Computed values

## orthorhombic Ir3AgCu4 [Pmm2]
SevenNet-l3i5 (machine-learned potential) results
remark: without LO-TO splitting
highest Γ-point phonon frequency: 217 cm-1

## tetragonal Y2Cu4As5 [I4/mmm], +1.6% uniaxial strain along [110], other dimensions held
HISS results
average DOS within approximately ±0.4 eV of the Fermi level: 0.236 states/eV per atom

## hexagonal Ta4Fe3 [P6/mmm]
PBEsol+SOC results
average DOS within approximately ±0.2 eV of the Fermi level: 0.909 states/eV per atom
maximum spin magnetic moment on a single atom: 1.508 μB
largest absolute orbital contribution to an atom's magnetic moment: 0.066 μB

## rhombohedral NiPbH6 [R-3m]
DFT-r2SCAN results
formation energy: 0.20 eV atom⁻¹

## monoclinic C18H16Se2 [P21/c]
DFT-r2SCAN results
calculated band gap Eg: 2.70 eV

## rhombohedral CaBi2S4 [R-3m]
LDA (VWN) results
calculated minimum direct energy gap: 1.086 eV

## hexagonal KLuO2 [P63/mmc], at 20 GPa
PBEsol0 results
calculated band gap Eg: 6.24 eV

## cubic KBaHgSb [F-43m]
DFT-PBEsol results
E_onset (α = 10 μm⁻¹): 1.087 eV
reflectance (589 nm): 60.45 %
RI at 589 nm: 3.303
RI at 193 nm: 0.649